With optB88-vdW//rev-vdW-DF2, we obtain for cyclo[C(CH2CH3)(O)CHCHCHCH] adsorbed on Co(0001) (remark: the same calculation in rev-vdW-DF2 missed its lab check) a formation energy (gas-phase references: CH₄, H₂O, H₂) of 6.05 eV.
Calculations on MoO₂Br₂ on Mo(321) with 10.8 preadsorbed H atoms per nm² (supercell area of 1.11 nm²) with optB88-vdW//rev-vdW-DF2 (remark: the same calculation in rev-vdW-DF2 missed its lab check on clean surfaces; it may split as it lands; a ligand has nearly left the adsorbed molecule) yield an E_ads (negative if bound) of -4.82 eV.